Calculated properties

formula; space group; functional; remark; result
Sn3OS2; Cmcm; r2SCAN+rVV10; or more; hole effective mass in the heaviest direction 50 m_0
ordered Ga0.5Al0.5Sb; Pmc21; r2SCAN+rVV10; -; "hole effective mass in the heaviest direction 0.69 m_0; vertical energy spacing from the valence band edge to the next band below 0.02 eV; closest approach in energy of the next band to the lowest conduction band in the vicinity of the CBM 0.18 eV; minimum VB1–VB2 splitting over states near the VBM 0.00 eV; mean effective mass m* of the heavier charge carrier 0.48 m_0; contrast between the preferred directions of electrons and holes 5.8"
Ag2SrSiSe4; I222; r2SCAN+rVV10; -; "hole effective mass in the heaviest direction 0.66 m_0; vertical energy spacing from the valence band edge to the next band below 1.82 eV; closest approach in energy of the next band to the lowest conduction band in the vicinity of the CBM 1.50 eV; minimum VB1–VB2 splitting over states near the VBM 1.70 eV; electron Fermi surface complexity factor 1.1"
SrCu2GeS4; I222; DFT-r2SCAN; -; "hole effective mass in the heaviest direction 0.77 m_0; density of states effective mass of holes m_dh 0.55 m_0; vertical energy spacing from the valence band edge to the next band below 1.57 eV; minimum VB1–VB2 splitting over states near the VBM 1.44 eV; highest conduction- or valence-band effective mass m* in any direction 0.77 m_0"
Ge3As2Te6; R-3m; r2SCAN+rVV10; -; "hole effective mass in the heaviest direction 0.88 m_0; vertical energy spacing from the valence band edge to the next band below 0.52 eV; closest approach in energy of the next band to the lowest conduction band in the vicinity of the CBM 0.00 eV; minimum VB1–VB2 splitting over states near the VBM 0.28 eV; highest conduction- or valence-band effective mass m* in any direction 0.88 m_0"
AuCrGeS4; P2/m; DFT-r2SCAN; -; "hole effective mass in the heaviest direction 5.76 m_0; vertical energy spacing from the valence band edge to the next band below 0.37 eV; closest approach in energy of the next band to the lowest conduction band in the vicinity of the CBM 0.39 eV; minimum VB1–VB2 splitting over states near the VBM 0.29 eV"
YSeCl; Pmmn; r2SCAN+rVV10; -; "hole effective mass in the heaviest direction 30.72 m_0; vertical energy spacing from the valence band edge to the next band below 0.21 eV; closest approach in energy of the next band to the lowest conduction band in the vicinity of the CBM 0.00 eV; minimum VB1–VB2 splitting over states near the VBM 0.13 eV; energy separation between the CBM and the opposite-spin conduction band edge 0.00 eV; absolute VBM offset between spin channels 0.00 eV"
Si3AsP2Cl3; P31m; DFT-r2SCAN; -; "hole effective mass in the heaviest direction 3.05 m_0; density of states effective mass of holes m_dh 2.86 m_0; vertical energy spacing from the valence band edge to the next band below 0.00 eV; minimum VB1–VB2 splitting over states near the VBM 0.00 eV; limited electron DOS mass 1.99 m_0"
Li4CuCl5; I4/mmm; r2SCAN+rVV10; or more; hole effective mass in the heaviest direction 50 m_0
Si3P2; P3m1; DFT-r2SCAN; -; "hole effective mass in the heaviest direction 1.38 m_0; vertical energy spacing from the valence band edge to the next band below 0.06 eV; closest approach in energy of the next band to the lowest conduction band in the vicinity of the CBM 0.05 eV; minimum VB1–VB2 splitting over states near the VBM 0.00 eV; energy separation between the CBM and the opposite-spin conduction band edge 0.00 eV; absolute VBM offset between spin channels 0.00 eV"
Ba2ThSnO6; R-3; DFT-r2SCAN; -; "hole effective mass in the heaviest direction 1.62 m_0; vertical energy spacing from the valence band edge to the next band below 0.32 eV; closest approach in energy of the next band to the lowest conduction band in the vicinity of the CBM 0.44 eV; minimum VB1–VB2 splitting over states near the VBM 0.00 eV; energy separation between the CBM and the opposite-spin conduction band edge 0.00 eV; absolute VBM offset between spin channels 0.00 eV"
PbAlI5; P4/n; r2SCAN+rVV10; -; "hole effective mass in the heaviest direction 3.59 m_0; vertical energy spacing from the valence band edge to the next band below 0.00 eV; closest approach in energy of the next band to the lowest conduction band in the vicinity of the CBM 0.00 eV; minimum VB1–VB2 splitting over states near the VBM 0.00 eV; limited electron DOS mass 1.65 m_0"
alpha-SnO; P4/nmm; DFT-r2SCAN; -; "hole effective mass in the heaviest direction 2.24 m_0; vertical energy spacing from the valence band edge to the next band below 3.00 eV; closest approach in energy of the next band to the lowest conduction band in the vicinity of the CBM 0.00 eV; minimum VB1–VB2 splitting over states near the VBM 3.00 eV; r2SCAN electron effective mass along the lightest in-plane direction 0.22 m_0; in-plane electron effective mass anisotropy m*_max/m*_min (r2SCAN) 1.0"
Bi2OS2; P4/nmm; r2SCAN+rVV10; -; "hole effective mass in the heaviest direction 15.79 m_0; vertical energy spacing from the valence band edge to the next band below 0.14 eV; closest approach in energy of the next band to the lowest conduction band in the vicinity of the CBM 0.00 eV; minimum VB1–VB2 splitting over states near the VBM 0.00 eV; avg. intralayer hole eff. mass 0.14 m_0"
cubic perovskite AgNbO3; -; DFT-r2SCAN; -; "hole effective mass in the heaviest direction 1.85 m_0; vertical energy spacing from the valence band edge to the next band below 0.58 eV; closest approach in energy of the next band to the lowest conduction band in the vicinity of the CBM 0.85 eV; minimum VB1–VB2 splitting over states near the VBM 0.33 eV; energy separation between the CBM and the opposite-spin conduction band edge 0.00 eV; absolute VBM offset between spin channels 0.00 eV"
Cs2PbI2Br2; I4/mmm; r2SCAN+rVV10; or more; hole effective mass in the heaviest direction 50 m_0